Computed values

crystal	space group	system	theory	remark	result	lab value
trigonal HfNiAuAl	P-3m1	-	PET-OMat-S (machine-learned potential)	-	elastic stiffness c44 60.30 GPa; highest Γ-point phonon frequency of the simulation cell 308.1 1/cm; Poisson's ratio (Hill) 0.320; polycrystalline longitudinal elastic wave velocity v_l 4.365 km/s; speed of sound (shear waves, polycrystal) 2.245 km/s; Debye characteristic temperature from elastic data 294.0 K	-
tetragonal germanium(IV) sulfide	I-42d	-	optB88-vdW	doubtful: it relaxed to a cell whose proportions differ from the given one's by over 8%	elastic stiffness c44 31.14 GPa; Poisson's ratio (Hill) 0.220; polycrystalline longitudinal elastic wave velocity v_l 3.839 km/s; speed of sound (shear waves, polycrystal) 2.299 km/s; Debye characteristic temperature from elastic data 263.5 K	GeS2 (amorphous): Debye temperature = 170 K (low-temperature limit)
trigonal Ir2Pb3	P-3m1	-	PET-OMAD-S (machine-learned potential)	-	elastic stiffness c44 40.25 GPa; highest Γ-point phonon frequency of the simulation cell 130.6 1/cm; Poisson's ratio (Hill) 0.397; polycrystalline longitudinal elastic wave velocity v_l 3.024 km/s; speed of sound (shear waves, polycrystal) 1.252 km/s; Debye characteristic temperature from elastic data 150.6 K	-
trigonal NaAgCdSeS	P3m1	m/n superlattice, m = 1, n = 1	PET-OMAD-S (machine-learned potential)	-	elastic stiffness c44 10.06 GPa; highest Γ-point phonon frequency of the simulation cell 205.3 1/cm; Poisson's ratio (Hill) 0.340; polycrystalline longitudinal elastic wave velocity v_l 3.200 km/s; speed of sound (shear waves, polycrystal) 1.577 km/s; Debye characteristic temperature from elastic data 187.4 K	-
tetragonal LaMnGa	P4/nmm	-	SevenNet-l3i5 (machine-learned potential)	-	elastic stiffness c44 14.95 GPa; highest Γ-point phonon frequency of the simulation cell 198.3 1/cm; Poisson's ratio (Hill) 0.362; polycrystalline longitudinal elastic wave velocity v_l 3.068 km/s; speed of sound (shear waves, polycrystal) 1.425 km/s; Debye characteristic temperature from elastic data 168.6 K	-
rhombohedral FeCoPd3	R3m	-	EAM (force field)	-	elastic stiffness c44 50.64 GPa; highest Γ-point phonon frequency of the simulation cell 250.7 1/cm; Poisson's ratio (Hill) 0.358; polycrystalline longitudinal elastic wave velocity v_l 4.984 km/s; speed of sound (shear waves, polycrystal) 2.342 km/s; Debye characteristic temperature from elastic data 329.1 K	-
trigonal Sr6Sn2O	P-3m1	-	PBEsol	-	elastic stiffness c44 10.19 GPa; highest Γ-point phonon frequency of the simulation cell 259.9 1/cm; Poisson's ratio (Hill) 0.255; polycrystalline longitudinal elastic wave velocity v_l 3.473 km/s; speed of sound (shear waves, polycrystal) 1.991 km/s; Debye characteristic temperature from elastic data 209.9 K	-
rhombohedral TiPt4	R-3m	-	SevenNet-0 (machine-learned potential)	-	elastic stiffness c44 16.80 GPa; highest Γ-point phonon frequency of the simulation cell 206.6 1/cm; Poisson's ratio (Hill) 0.426; polycrystalline longitudinal elastic wave velocity v_l 3.243 km/s; speed of sound (shear waves, polycrystal) 1.163 km/s; Debye characteristic temperature from elastic data 157.8 K	-
tetragonal BaMgCoGa2	P4/mmm	-	MACE-MPA-0 (machine-learned potential)	-	elastic stiffness c44 23.95 GPa; Poisson's ratio (Hill) 0.224; polycrystalline longitudinal elastic wave velocity v_l 4.505 km/s; speed of sound (shear waves, polycrystal) 2.686 km/s; Debye characteristic temperature from elastic data 313.5 K	-
Hf2OsIn3	P63/mmc	-	PET-OMAD-S (machine-learned potential)	-	elastic stiffness c44 81.89 GPa; highest Γ-point phonon frequency of the simulation cell 292.6 1/cm; Poisson's ratio (Hill) 0.312; polycrystalline longitudinal elastic wave velocity v_l 4.148 km/s; speed of sound (shear waves, polycrystal) 2.168 km/s; Debye characteristic temperature from elastic data 267.9 K	-
tetragonal Co4Ag2AlSn	P4/mmm	m/n superlattice, m = 1, n = 1	MACE-MPA-0 (machine-learned potential)	doubtful: it relaxed to a cell whose proportions differ from the given one's by over 8%	elastic stiffness c44 103.8 GPa; Poisson's ratio (Hill) 0.369; polycrystalline longitudinal elastic wave velocity v_l 4.500 km/s; speed of sound (shear waves, polycrystal) 2.053 km/s; Debye characteristic temperature from elastic data 286.2 K	-
MoWAg2CuAl3	P4mm	1 + 1 superlattice	EAM (force field)	-	elastic stiffness c44 47.97 GPa; highest Γ-point phonon frequency of the simulation cell 278.2 1/cm; Poisson's ratio (Hill) 0.345; polycrystalline longitudinal elastic wave velocity v_l 4.150 km/s; speed of sound (shear waves, polycrystal) 2.020 km/s; Debye characteristic temperature from elastic data 266.1 K	-
hexagonal Cu3Ir	P63/mmc	-	PET-OMAD-S (machine-learned potential)	-	elastic stiffness c44 32.17 GPa; highest Γ-point phonon frequency of the simulation cell 268.9 1/cm; Poisson's ratio (Hill) 0.408; polycrystalline longitudinal elastic wave velocity v_l 4.515 km/s; speed of sound (shear waves, polycrystal) 1.778 km/s; Debye characteristic temperature from elastic data 261.3 K	-
tetragonal CeCoSiH	P4/nmm	-	MACE-MPA-0 (machine-learned potential)	-	elastic stiffness c44 71.51 GPa; highest Γ-point phonon frequency of the simulation cell 869.0 1/cm; Poisson's ratio (Hill) 0.243; polycrystalline longitudinal elastic wave velocity v_l 5.097 km/s; speed of sound (shear waves, polycrystal) 2.968 km/s; Debye characteristic temperature from elastic data 404.5 K	-
trigonal FrKAu2Te2	P-3m1	-	PBEsol	-	elastic stiffness c44 11.34 GPa; highest Γ-point phonon frequency of the simulation cell 119.0 1/cm; Poisson's ratio (Hill) 0.305; polycrystalline longitudinal elastic wave velocity v_l 2.597 km/s; speed of sound (shear waves, polycrystal) 1.375 km/s; Debye characteristic temperature from elastic data 141.9 K	-
V2SiGeO4	R-3m	1 + 1 superlattice	PET-OMat-S (machine-learned potential)	doubtful: it relaxed to a cell whose proportions differ from the given one's by over 8%	elastic stiffness c44 41.58 GPa; Poisson's ratio (Hill) 0.341; polycrystalline longitudinal elastic wave velocity v_l 6.382 km/s; speed of sound (shear waves, polycrystal) 3.135 km/s; Debye characteristic temperature from elastic data 454.6 K	-